With r2SCAN, from the optical spectrum, we obtain for Al7MgCu24S32 (Cmm2) an ωp,intra of 2.57 eV.

With r2SCAN, from the optical spectrum, we obtain for CsCu3S3 (Pm-3n) an ωp,intra of 2.66 eV.

Calculations on Pr2NiSn4 (Pnma) with r2SCAN, from the optical spectrum yield an ωp,intra of 2.94 eV.

With r2SCAN, from the optical spectrum, we obtain for Ga2ZnPt2Ge (Pnma) an ωp,intra of 6.92 eV.

Calculations on Na2PtIn (P63/mmc) with r2SCAN, from the optical spectrum yield an ωp,intra of 5.82 eV.

With r2SCAN+rVV10, from the optical spectrum, we obtain for Ba4Bi3HgO12 (R-3c) an ωp,intra of 2.67 eV.

Calculations on Ta14Zn19Te18S4 (P-4m2) (wavelength: 555, thickness: 200) with r2SCAN, from the optical spectrum yield an ωp,intra of 1.71 eV.

With r2SCAN, from the optical spectrum, we obtain for Mg2Ag6CaGe4O12 (C2/m) an ωp,intra of 3.60 eV.